nickel cobalt plutonium oxide NiCoPuO₆ (P3̄1c, #163) | r²SCAN+U | DOS effective mass m_d* of the conduction band 6.4 m0 | effective conduction band density of states (300 K) 4.1e+20 cm⁻³ | energy offset of the next same-spin conduction band 0.00 eV | ΔE from CBM to opposite-spin CBM 0.28 eV | m_h* 3.3 m0 | hole DOS mass m_dh 4.6 m0
MnP₂O₇ (P1̄, #2) | r²SCAN+U | DOS effective mass m_d* of the conduction band 9.4 m0 | effective conduction band density of states (300 K) 7.2e+20 cm⁻³ | energy offset of the next same-spin conduction band 0.00 eV | ΔE from CBM to opposite-spin CBM 0.80 eV | m_h* 4.8 m0 | hole DOS mass m_dh 4.9 m0
copper cadmium gallium sulfide CuCdGaS₃ (Cm, #8) | r2SCAN | DOS effective mass m_d* of the conduction band 0.15 m0 | effective conduction band density of states (300 K) 1.4e+18 cm⁻³ | ΔE to next CB 1.82 eV | m_h* 0.80 m0 | hole DOS mass m_dh 2.6 m0 | effective valence band density of states (300 K) 1.1e+20 cm⁻³
PaOTeBr (R3m) | r²SCAN+rVV10 | DOS effective mass m_d* of the conduction band 11 m0 | effective conduction band density of states (300 K) 8.8e+20 cm⁻³ | ΔE to next CB 0.37 eV | m_h* 1.4 m0 | hole DOS mass m_dh 3.0 m0 | effective valence band density of states (300 K) 1.3e+20 cm⁻³
C₁₂H₂₀N₂O₆ (P1̄, #2) | r²SCAN+rVV10 | DOS effective mass m_d* of the conduction band 3.5 m0 | effective conduction band density of states (300 K) 1.6e+20 cm⁻³ | ΔE to next CB 0.19 eV | m_h* 5.5 m0 | hole DOS mass m_dh 9.6 m0 | effective valence band density of states (300 K) 7.5e+20 cm⁻³
rubidium potassium indium iodide Rb₃K₂InI₆ (C2/m, #12) | r²SCAN+rVV10 | DOS effective mass m_d* of the conduction band 1.2 m0 | effective conduction band density of states (300 K) 3.2e+19 cm⁻³ | ΔE to next CB 0.45 eV | m_h* 5.2 m0 | hole DOS mass m_dh 11 m0 | effective valence band density of states (300 K) 9.1e+20 cm⁻³
ZnInGaTe₂Se₂ (C2, #5) | r²SCAN+rVV10 | DOS effective mass m_d* of the conduction band 0.26 m0 | effective conduction band density of states (300 K) 3.3e+18 cm⁻³ | ΔE to next CB 0.87 eV | m_h* 0.38 m0 | hole DOS mass m_dh 0.71 m0 | effective valence band density of states (300 K) 1.5e+19 cm⁻³
Cs₂NbCl₄F₂ (I4/mmm, #139) | r²SCAN+rVV10 | DOS effective mass m_d* of the conduction band 11 m0 | effective conduction band density of states (300 K) 9.5e+20 cm⁻³ | energy offset of the next same-spin conduction band 0.00 eV | m_h* 32 m0 | hole DOS mass m_dh 11 m0 | effective valence band density of states (300 K) 8.9e+20 cm⁻³
AcAgOS (P4/nmm, #129) | r2SCAN | DOS effective mass m_d* of the conduction band 0.30 m0 | effective conduction band density of states (300 K) 4e+18 cm⁻³ | ΔE to next CB 1.70 eV | m_h* 0.90 m0 | hole DOS mass m_dh 1.7 m0 | effective valence band density of states (300 K) 5.4e+19 cm⁻³
thallium mercury bromide Tl₄HgBr₆ (P4/mnc, #128) | r²SCAN+rVV10 | DOS effective mass m_d* of the conduction band 0.82 m0 | effective conduction band density of states (300 K) 1.9e+19 cm⁻³ | ΔE to next CB 0.31 eV | m_h* 0.69 m0 | hole DOS mass m_dh 0.70 m0 | effective valence band density of states (300 K) 1.5e+19 cm⁻³
MnFe₃Cr₂(PO₄)₆ (P1, #1) | r²SCAN+U | DOS effective mass m_d* of the conduction band 6.7 m0 | effective conduction band density of states (300 K) 4.3e+20 cm⁻³ | energy offset of the next same-spin conduction band 0.52 eV | ΔE from CBM to opposite-spin CBM 0.55 eV | m_h* 16 m0 | hole DOS mass m_dh 6.5 m0
Pu2SeF4 (R-3m) | r2SCAN | DOS effective mass m_d* of the conduction band 2.4 m0 | effective conduction band density of states (300 K) 9.6e+19 cm⁻³ | energy offset of the next same-spin conduction band 0.21 eV | ΔE from CBM to opposite-spin CBM 1.62 eV | m_h* 2.1 m0 | hole DOS mass m_dh 2.3 m0
Li7NbN4 (P42/nmc) | r2SCAN | DOS effective mass m_d* of the conduction band 1.4 m0 | effective conduction band density of states (300 K) 4.1e+19 cm⁻³ | ΔE to next CB 0.15 eV | m_h* 1.5 m0 | hole DOS mass m_dh 1.6 m0 | effective valence band density of states (300 K) 5.3e+19 cm⁻³
ordered Cs₀.₅K₁.₅Se (Pmc2₁, #26) | r²SCAN+rVV10 | DOS effective mass m_d* of the conduction band 0.30 m0 | effective conduction band density of states (300 K) 4.1e+18 cm⁻³ | ΔE to next CB 0.99 eV | m_h* 3.9 m0 | hole DOS mass m_dh 4.8 m0 | effective valence band density of states (300 K) 2.6e+20 cm⁻³
potassium calcium cadmium fluoride KCaCd₂F₈ (Pmmm, #47) | r2SCAN | DOS effective mass m_d* of the conduction band 2.7 m0 | effective conduction band density of states (300 K) 1.1e+20 cm⁻³ | energy offset of the next same-spin conduction band 4.68 eV | ΔE from CBM to opposite-spin CBM 4.01 eV | m_h* 5.1 m0 | hole DOS mass m_dh 8.0 m0
Ba2BiI (R-3m) | r²SCAN+rVV10 | DOS effective mass m_d* of the conduction band 0.98 m0 | effective conduction band density of states (300 K) 2.4e+19 cm⁻³ | ΔE to next CB 1.75 eV | m_h* 1.8 m0 | hole DOS mass m_dh 3.7 m0 | effective valence band density of states (300 K) 1.8e+20 cm⁻³
NaGdCr2O8 (I-4m2) | r2SCAN | DOS effective mass m_d* of the conduction band 0.76 m0 | effective conduction band density of states (300 K) 1.7e+19 cm⁻³ | energy offset of the next same-spin conduction band 0.41 eV | ΔE from CBM to opposite-spin CBM 0.08 eV | m_h* 5.3 m0 | hole DOS mass m_dh 6.0 m0
YWO4Br (P-1) | r2SCAN | DOS effective mass m_d* of the conduction band 1.7 m0 | effective conduction band density of states (300 K) 5.3e+19 cm⁻³ | ΔE to next CB 0.15 eV | m_h* 1.2 m0 | hole DOS mass m_dh 5.8 m0 | effective valence band density of states (300 K) 3.5e+20 cm⁻³
CuPO₃ (R3̄, #148) | r2SCAN | DOS effective mass m_d* of the conduction band 0.95 m0 | effective conduction band density of states (300 K) 2.3e+19 cm⁻³ | ΔE to next CB 0.68 eV | m_h* 30 m0 | hole DOS mass m_dh 25 m0 | effective valence band density of states (300 K) 3.1e+21 cm⁻³
Na₅AsS₄Cl₂ (Amm2, #38) | r²SCAN+rVV10 | DOS effective mass m_d* of the conduction band 1.8 m0 | effective conduction band density of states (300 K) 6.2e+19 cm⁻³ | ΔE to next CB 2.00 eV | m_h* 1.9 m0 | hole DOS mass m_dh 2.7 m0 | effective valence band density of states (300 K) 1.1e+20 cm⁻³
indium phosphate (I4̄, #82) | r2SCAN | DOS effective mass m_d* of the conduction band 0.61 m0 | effective conduction band density of states (300 K) 1.2e+19 cm⁻³ | ΔE to next CB 4.60 eV | m_h* 7.1 m0 | hole DOS mass m_dh 24 m0 | effective valence band density of states (300 K) 2.9e+21 cm⁻³
tellurium (P6₃mc, #186) | r²SCAN+rVV10 | DOS effective mass m_d* of the conduction band 0.16 m0 | effective conduction band density of states (300 K) 1.6e+18 cm⁻³ | ΔE to next CB 0.33 eV | m_h* 0.32 m0 | hole DOS mass m_dh 0.41 m0 | effective valence band density of states (300 K) 6.5e+18 cm⁻³ [expt.: Te (P3121): hole mass = 0.19 m_e (density-of-states)]
ZnMn₂(PO₄)₂ (C2/c, #15) | r²SCAN+U | DOS effective mass m_d* of the conduction band 0.47 m0 | effective conduction band density of states (300 K) 8.1e+18 cm⁻³ | energy offset of the next same-spin conduction band 0.51 eV | m_h* 8.1 m0 | hole DOS mass m_dh 6.8 m0 | effective valence band density of states (300 K) 4.5e+20 cm⁻³
SrCaPdO3 (C2/m) | r2SCAN | DOS effective mass m_d* of the conduction band 1.5 m0 | effective conduction band density of states (300 K) 4.7e+19 cm⁻³ | ΔE to next CB 0.11 eV | m_h* 1.8 m0 | hole DOS mass m_dh 5.7 m0 | effective valence band density of states (300 K) 3.5e+20 cm⁻³